Simulation summary

| Crystal | Space group | System | Method | Remark | Result |
|---|---|---|---|---|---|
| gaseous Pb(OH) | - | name: hydroxolead | binary-encounter-Bethe (BEB) theory on G0W0 levels//ωB97X-D3(BJ) | not checked against measurements; too low, as an outer core shell is left out | electron-impact ionization rate coefficient (Maxwellian electrons, kT = 2 eV) 1.1e-15 m³/s; electron-impact ionization rate coefficient (Maxwellian electrons, kT = 3 eV) 4.9e-15 m³/s; electron-impact ionization rate coefficient (Maxwellian electrons, kT = 5 eV) 1.9e-14 m³/s; electron-impact ionization rate coefficient (Maxwellian electrons, kT = 10 eV) 6.8e-14 m³/s |
| amorphous In-Ga-Zn oxide (In:Ga:Zn = 5:1:6) | - | O atom (neighbours Zn at 1.90 Å (which has 4 O), Zn at 1.90 Å (4 O), Zn at 2.00 Å (4 O), Zn at 2.05 Å (4 O)), defect-free, quenched sample 6, 1 eV broadening, energy scale calibrated to ZnO's measured peak | r2SCAN with half a core hole | such values missed their lab check; a learned potential made the glass | onset of the O K-edge absorption (where the cross-section reaches 0.25 Mb) 532.10 eV; centroid of the O K-edge absorption (over 528 to 548 eV) 539.02 eV; peak energy of the O K-edge absorption (1st of 4 peaks) 534.3 eV; peak energy of the O K-edge absorption (2nd of 4 peaks) 537.3 eV; peak energy of the O K-edge absorption (3rd of 4 peaks) 543.3 eV; peak energy of the O K-edge absorption (4th of 4 peaks) 545.3 eV |
| Mn on the Sc site at the Σ11 (113)[1-10] symmetric tilt GB in L1_2 Al3Sc | - | areal solute density 1.81 atoms/nm² | DFT-LDA | - | magnetic moment of the Mn solute 2.63 μB |
| bare TiN(100) surface | - | ordered monolayer of the amine C10H6F17N (R-NH2 → RNH2*, R = 1H,1H,2H,2H-perfluorodecyl), packing density 2.8 molecules/nm², 1 per supercell | rev-vdW-DF2 | this kind of calculation missed its lab check; such changes were mostly too negative | change in work function on coating -0.35 eV |
| w-aluminum nitride | - | Fe on the Al site, charge -1, spin 2, about Cs symmetry, nucleus: Fe with 4 N at 2.02 to 2.08 Å, part of the defect and with the most spin | PBEsol on HSE06 geometries | not a gapped ground state in this method | net spin on the atom (in its Voronoi cell) 3.378 electrons |
| a free-standing (001) film of 4 cation layers cut from polar orthorhombic (Pca21) Hf0.5Zr0.5O2 | - | polar axis c, Hf and Zr in alternate planes, 1×2 cell, with 1 × (O²⁻ added on the positive face and O²⁻ taken off on the negative face) per 53 Å² cell | LDA on r2SCAN+rVV10 geometries | not checked against measurements; it may have no barrier to the lower form; only metastable | vacuum level at the polarization's positive face minus that at its negative face -0.26 eV |
| (101)-oriented alpha-cristobalite SiO2 with 4.9 Q3 Si-OH surface sites per nm² | - | band of the scissor of SiH2 bonded to N and O (one mode per cell) at the reacting site after the step O-SiMe3* + SiH2(NEt2)2 → O-SiH2(NEt2)* + SiMe3(NEt2) (earlier: SiMe3(NMe2) binds at O-H and loses NMe2 as HNMe2), supercell cross-section 1.6 nm² | GGA-PBEsol | such values missed their lab check in r2SCAN+rVV10; the product may have lower forms | harmonic wavenumber 913 cm-1 |
| niobium diboride | No. 191 | Mn_i migration | r²SCAN | not checked against measurements; the ideal crystal is unstable in this method | migration barrier (along [100]) 1.72 eV; migration barrier (within the (001) plane) 1.75 eV; migration barrier (in all three dimensions) 2.64 eV; solution energy at the highest saddle (against bulk Mn) 7.76 eV; energy of the true interstitial above the lowest form, where it takes a host atom's site 1.55 eV; migration barrier as a true interstitial, never resting on a host atom's site 0.21 eV |
| Ru(C2H5)Cp(CO)2 adsorbed on Ru(0001) precovered with 7.5 NH per nm² | - | cell cross-section 1.59 nm^2 | optB88-vdW//rev-vdW-DF2 | the same calculation in rev-vdW-DF2 missed its lab check on clean surfaces; the layer has a lower arrangement that the search missed | change in adsorption energy from the clean surface (positive if weaker) 0.74 eV |
| O_i in the interfacial region of SiO2 on Si(001) | - | 1.3 Å into the Si from interface 1, bonded to 2 Si at charge 0 | HSE | one site in one model; shallow levels aren't counted; the defect moves or rebonds away from this site | stable charge across the gap of Si 0.00 e |
| beta-gallium oxide | - | defect pair of an interstitial H atom and Be on the Ga site, charge +1, spin 1/2, on the Ga site with 4 O at a mean 1.84 Å, about C1 symmetry, nucleus: O with 3 Ga at 1.87 to 1.99 Å, 2.41 Å from the atom with the most spin | HSE | - | principal ¹⁷O hyperfine value (smallest in size) -12.1 MHz; principal ¹⁷O hyperfine value (middle in size) -12.2 MHz; principal ¹⁷O hyperfine value (largest in size) -126 MHz; core-polarization part of the isotropic ¹⁷O hyperfine coupling 32.2 MHz |
| bare GaN(10-10) surface | - | Hf atom (bonded to 4 Cl, and to 2 N of the surface) of intact adsorbed HfCl4, adsorbed at an areal density of 1.01/nm² | r2SCAN on r2SCAN+rVV10 geometries | less sure, as electrons probably drifted into a level that the hole pulls down | Bader charge of Hf (with the core hole, counting its charge) 2.31 e; adsorbate's gain of Bader electrons with the core hole (which overstates the charge transfer) 0.63 |
| a single Mo adatom at an A step (with a square microfacet) of Zn(0001) | - | - | RPBE | the same calculation in r2SCAN+rVV10 missed its lab check on barriers; the adatom is metastable, as it's lower once it enters or rearranges the surface; the adatom is partly embedded, or the surface buckles under it; probably depends on the cell's size; functionals disagree on its spin | hopping barrier along the step's foot 0.871 eV |
| a-In-Zn-O (cation ratio In:Zn = 2:1) | - | O atom (bonded to 1 In and 3 Zn; 3.88 Å from the defect) at interstitial H (charge -1; as a hydroxyl; nearest metals Zn at 2.4 Å, Zn at 2.6 Å, In at 2.7 Å, In at 2.8 Å and In at 2.8 Å) | r²SCAN | such values missed their lab check; a learned potential made the glass; it may ionize in a larger cell; metals trap two of the electrons, and in HSE06 such forms are almost never as stable as charge +1 | quadrupole coupling C_Q of ¹⁷O 1.23 MHz; field-gradient asymmetry η 0.14 |
| nickel trialuminide | No. 62 | cleavage fracture on (001) planes, cementite-type structure, axes c < a < b, cut between atomic planes 1.10 Å apart, with Al outermost on both sides | r²SCAN | - | traction (at a rigid opening of 1.05 Å) 15.9 GPa; traction (at a rigid opening of 1.4 Å) 11.2 GPa; traction (at a rigid opening of 1.9 Å) 5.38 GPa; traction (at a rigid opening of 2.6 Å) 2.12 GPa; traction (at a rigid opening of 3.6 Å) 0.67 GPa |
| a-In-Zn-O (cation ratio In:Zn = 1:2) | - | In atom (neighbours O at 2.09, 2.17, 2.17, 2.17 and 2.39 Å; H at 1.92 Å; nearest metal Zn at 2.86 Å; 1.92 Å from the defect) at interstitial H (charge -1; as H on metal; nearest metals In at 1.9 Å, In at 2.0 Å, Zn at 2.8 Å, In at 2.9 Å and Zn at 3.1 Å) | r²SCAN | such values missed their lab check, which had only other elements; a learned potential made the glass; usually not the lowest form at this charge; the sign means little, as η is near 1 | quadrupole coupling C_Q of ¹¹⁵In -179 MHz; field-gradient asymmetry η 0.92 |